Computed values

Within r²SCAN, the (001) surface of Ta3WMo8 (Immm) (14.3 Å film) is found to have a work function of 4.1 eV.
Within r2SCAN+D3(BJ), the (1 1 0) face of Ti2NbZn3 (P4/mmm, #123) (4.0 Å thick film) is found to have a work function of 3.9 eV.
The (1 1 0) face of Hf2ZrCoCu2Al3 (Amm2, #38) (5.6 Å thick film) was studied in WC, where its work function equals 3.6 eV.
Within HSEsol, a (110) film of LaY4Au5 (about 10 Å thick, with Cu for the outermost Au) is found to have a work function of 3.1 eV.
The (1 0 1) face of Ti3InAl2 (P4/mmm, #123) (8.4 Å thick film) was studied in GGA-PBEsol, where its work function equals 3.9 eV.
The (11-20) surface of Sc4IrCoNi2 (R-3m) (8.9 Å film) was studied in HSE, where its work function equals 3.8 eV.
Within BEEF-vdW, the (1 0 0) face of Ba2Sr3Pd (Immm, #71) (8.8 Å thick film) is found to have a work function of 2.7 eV.
The (1 0 1) face of La4PdNi (P4/mcc, #124) (7.1 Å thick film) was studied in HSE, where its work function equals 2.9 eV.
The (0 1 0) face of Y3Co2Sn3 (C2/m, #12) (10.8 Å thick film) was studied in HSE, where its work function equals 4.3 eV.
Within GGA-PBEsol, the (1 0 0) face of TaPt2Pd (Pmmn, #59) (13.6 Å thick film) is found to have a work function of 5.1 eV.
The (0001) surface of Ag3Sn (P63/mmc) (7.1 Å film) was studied in DFT-LDA (remark: doubtful: the k-mesh, or the interpolation on it, may be too coarse), where its work function equals 4.8 eV.
Within rev-vdW-DF2, the (0 0 1) face of LaIrIn2 (Cmcm, #63) (12.2 Å thick film) is found to have a work function of 4.0 eV.
The (1 0 0) face of Pd5Ni7 (C2/m, #12) (17.5 Å thick film) was studied in GGA-PBEsol, where its work function equals 5.1 eV.
The (11-20) face of CrTiHfN3 (P3m1, #156) (9.2 Å thick film) was studied in HSE03 (remark: not the ground state; doubtful: this k-mesh is coarse for a metal), where its work function equals 3.1 eV.
Within r²SCAN, a (101) film of TaCu (about 10 Å thick ({221} on the underlying cubic axes), with Ag for the outermost Cu) is found to have a work function of 4.5 eV.
Within GGA-PBEsol, the (11-20) face of Hf2ZnN (R-3m, #166) (4.8 Å thick film) is found to have a work function of 3.7 eV.
Within r²SCAN, the (010) surface of IrGaAl4 (I41/amd) (4.2 Å film) is found to have a work function of 4.5 eV.
Within WC, the (1 1 0) face of NbMoPt4 (Pmmm, #47) (4.5 Å thick film) is found to have a work function of 4.8 eV.
Within r²SCAN, the (100) surface of CaYIr2Ga (Imm2) (10.1 Å film) is found to have a work function of 3.3 eV.
Within optPBE-vdW, the (10-10) face of MgIr2 (P63/mmc, #194) (13.4 Å thick film) is found to have a work function of 4.4 eV.
Within r²SCAN, the (10-11) surface of Mg2Rh3Ge2 (R-3m) (3.6 Å film) is found to have a work function of 3.8 eV.
The (1 1 0) face of RhPt5Pd4 (P4/mmm, #123) (5.8 Å thick film) was studied in vdW-DF-C09, where its work function equals 5.4 eV.
Within r2SCAN+D3(BJ), the (1 1 0) face of Y2ZrAs3 (I4/mmm, #139) (5.6 Å thick film) is found to have a work function of 3.4 eV.
Within HSE, the (1 0 1) face of Ti5WCo4 (P4/mmm, #123) (11.8 Å thick film) is found to have a work function of 4.0 eV.
The (1 1 0) face of Ti2MoAu (Fm-3m, #225) (6.7 Å thick film) was studied in GGA-PBEsol, where its work function equals 4.5 eV.
Within HISS, the (1 0 0) face of Ca2Ag (I4/mmm, #139) (3.7 Å thick film) is found to have a work function of 3.3 eV.
A slab cut parallel to the (11-20) plane of Y2C (with a thickness of about 7 Å) was studied in HSE (remark: doubtful: this k-mesh is coarse for a metal), where its work function equals 2.8 eV.
The (010) surface of HfCoSi (Pnma) (9.5 Å film) was studied in vdW-DF2, where its work function equals 4.7 eV.
Within BEEF-vdW, a slab cut parallel to the (110) plane of LaCu2 (with a thickness of about 13 Å) is found to have a work function of 3.4 eV.
The (111) surface of Cu3Si (Pm-3m) (4.2 Å film) was studied in r²SCAN, where its work function equals 4.7 eV.
Within GGA-PBEsol, the (1 0 1) face of tetragonal U3Si (4.8 Å thick film) is found to have a work function of 3.7 eV.
The (0 0 1) face of CoPt5Ni6 (Immm, #71) (11.2 Å thick film) was studied in GGA-PBEsol, where its work function equals 5.4 eV.